| Formula | Space group | Method | Calculated E_gap [eV] |
|---|---|---|---|
| Mn₄CoIr₇Al₄ | No. 215 | DFT-PBEsol | 0.00 |